HSE06 predicts that MgTaRu2 (Fm-3m) has an electronic density of states near the Fermi level (within about 0.2 eV) of 0.521 states/eV per atom and a Fermi-surface average of v_F of 5.598 10⁵ m/s.

LDA gives Hf2Si (dihafnium silicide) (I4/mcm, no. 140) an electronic density of states near the Fermi level (within about 0.2 eV) of 0.417 states/eV per atom.

N12 predicts that Co3CuNi2 (P3m1) has an electronic density of states near the Fermi level (within about 0.2 eV) of 1.052 states/eV per atom, a spin polarization near the Fermi level of -70.20 % and a largest on-site spin moment of 1.574 μB.

r2SCAN+D3(BJ) gives VPtSe3Te (Pm) an electronic density of states near the Fermi level (within about 0.2 eV) of 0.127 states/eV per atom, a spin polarization near the Fermi level of 16.84 % and a largest on-site spin moment of 1.369 μB.

optB88-vdW gives UPtGa5 (P4/mmm) (remark: not the ground state) an electronic density of states near the Fermi level (within about 0.2 eV) of 0.886 states/eV per atom and a spin polarization near the Fermi level of 58.52 %.

vdW-DF gives MoTiCSi (R3m, no. 160) (at 3 GPa) an electronic density of states near the Fermi level (within about 0.2 eV) of 0.781 states/eV per atom and a Fermi-surface average of v_F of 3.357 10⁵ m/s.

PBEsol gives CoCu (P-3m1, no. 164) (at 15 GPa) an electronic density of states near the Fermi level (within about 0.2 eV) of 0.725 states/eV per atom, a spin polarization near the Fermi level of -53.85 %, a largest on-site spin moment of 1.562 μB, an E_MCA (positive: easy axis, negative: easy plane) of 0.020 meV atom⁻¹, a magnetocrystalline anisotropy energy density (positive for an easy axis) of 0.323 MJ/m³ and an orbital contribution to the magnetic moment of the most magnetic element of 0.063 μB.

r2SCAN+SOC gives PtHg4Cu3 (Pmmm) an electronic density of states near the Fermi level (within about 0.2 eV) of 0.281 states/eV per atom.

BEEF-vdW predicts that Ti2CuAl2 (R3m) has an electronic density of states near the Fermi level (within about 0.2 eV) of 0.811 states/eV per atom.

AM05 gives Ni5In2Pb (I4/mmm, no. 139) an electronic density of states near the Fermi level (within about 0.2 eV) of 0.656 states/eV per atom.

r2SCAN predicts that hexagonal PtSn has an electronic density of states near the Fermi level (within about 0.2 eV) of 0.347 states/eV per atom, a Fermi-surface average of v_F of 10.30 10⁵ m/s, an isotropic shear modulus μ (Hill approximation) of 48.54 GPa, a VRH Young's modulus of 131.1 GPa, a stiffness matrix element C11 of 188.1 GPa and a stiffness matrix element C12 of 134.5 GPa.

optB86b-vdW predicts that La2AgGa (Fm-3m) (on the lattice of La2AgSi) has an electronic density of states near the Fermi level (within about 0.2 eV) of 1.090 states/eV per atom and a Fermi-surface average of v_F of 2.851 10⁵ m/s.

PBEsol gives LaNiO2 (P4/mmm) (at 15 GPa) an electronic density of states near the Fermi level (within about 0.2 eV) of 0.307 states/eV per atom, a Fermi-surface average of v_F of 5.089 10⁵ m/s and a largest on-site spin moment of 0.080 μB.

PBEsol gives Fe6BSi2 (P-62m, no. 189) an electronic density of states near the Fermi level (within about 0.2 eV) of 0.618 states/eV per atom, a spin polarization near the Fermi level of -36.81 % and a largest on-site spin moment of 2.169 μB.

revTPSS gives Na2RuBr6 (R-3, no. 148) (on the lattice of Ag2RuBr6) an electronic density of states near the Fermi level (within about 0.2 eV) of 0.561 states/eV per atom, a spin polarization near the Fermi level of -99.87 % and a largest on-site spin moment of 1.407 μB.

LDA gives CdPbAsSb (I212121, no. 24) an electronic density of states near the Fermi level (within about 0.2 eV) of 0.126 states/eV per atom.